LiCo₆Ge₆ (101̄1) surface [P6/mmm], thickness t = 11.2 Å
functional: DFT-HSE06
theoretical energy gap: 0.0 eV

MgBeCd₂Te₄ [Cm]
functional: DFT-PBEsol
theoretical energy gap: 1.4 eV

Sc₂PtPd, (110) film, ≈9 Å thick, Pd → Ru substitution at the outermost Pd sites
functional: DFT-HSE06
theoretical energy gap: 0.0 eV

SrOsO₃ (001) surface [C2/m], thickness t = 4.1 Å
functional: DFT-HSE06
theoretical energy gap: 0.8 eV

Ca₆ZnAl (100) surface [I4/mmm], thickness t = 5.3 Å
functional: DFT-PBEsol
theoretical energy gap: 0.0 eV

Fe₃Ga, (10-10) film, approximately 13 Å thick
functional: DFT-HSE06
theoretical energy gap: 0.0 eV

ZrFe₂Zn₂₀ [Fd3̄m]
functional: DFT-PBEsol
theoretical energy gap: 0.0 eV

AuCu₅ (010) surface [Cmmm], thickness t = 11.0 Å
functional: DFT (LDA)
theoretical energy gap: 0.0 eV

IrIn₂O₆ (001) surface [Pnnm], thickness t = 17.4 Å
functional: DFT (LDA)
theoretical energy gap: 0.0 eV

ScCuGe (101̄0) surface [P6̄2m], thickness t = 16.7 Å
functional: DFT-HSE06
theoretical energy gap: 0.0 eV

Sn₂InSbSe₅ [Cmc2₁], sheet, layer number N = 1
functional: DFT-HSE06
theoretical energy gap: 1.6 eV

Rh5Zn [P4/mmm], (101) surface, 10.5 Å film
functional: EV93
theoretical energy gap: 0.0 eV

Y₂Pt₆Si [R3̄m]
functional: SOGGA11
theoretical energy gap: 0.0 eV

ScBN₂ (112̄0) surface [P3m1], thickness t = 6.1 Å
functional: GLLB-SC
theoretical energy gap: 3.6 eV

ordered LaAs₀.₈Sb₀.₂ [C2/m]
functional: DFT-PBEsol
theoretical energy gap: 0.0 eV

KAuTe₂ (100) surface [P4/mbm], thickness t = 8.0 Å
functional: DFT-PBEsol
theoretical energy gap: 1.0 eV